DFT results

At the r²SCAN level, LaCd3 (Cmcm) shows a formation energy of -0.4 eV/atom. At the r²SCAN level, dolomite-type BaTi(BO₃)₂ shows a density of 4.18 g/cm³, an energy above competing phases of -8 meV/atom and a cohesive energy of 6.67 eV/atom. According to DD-r2SCANH with spin-orbit coupling, Rb₂(NO₂)Br (No. 38) has an excess of the least direct gap over the band gap by DD-r2SCANH of 0.09 eV. At the r2SCAN+rVV10 level, Li₅B₄C₆ (No. 12) shows a volume of 7 Å³/atom. At the r2SCAN+rVV10 level, RbBr₂Cl (No. 160) shows a volume of 31 Å³/atom. According to r2SCAN+rVV10, LiWO3F (C2/m) has a magnetic moment of 0.0 μB/atom. According to GGA-PBEsol, LuPb (No. 63) has a formation energy of -0.4 eV/atom. At the PBEsol, Reuss's bound at 300 K level, LaTh (No. 227) shows a Reuss bulk modulus at 300 K by PBEsol of 40.2 GPa. According to r²SCAN, Li₂Be₂SiTe₅ (No. 5) has a density of 4.39 g/cm³, an energy above competing phases of 31 meV/atom and a cohesive energy of 3.23 eV/atom. At the r²SCAN level, Ba₂Mn₂CuAs₃ (No. 194) shows a formation energy of -0.9 eV/atom. According to r2SCAN, of the electrons alone, at long wavelengths, demicheleite-(I) (BiSI) (No. 62) has a birefringence of 0.648 and a refractive index of 2.943. At the HSE level, WO₂Br₂ (No. 9) shows a computed least direct gap of 2.09 eV.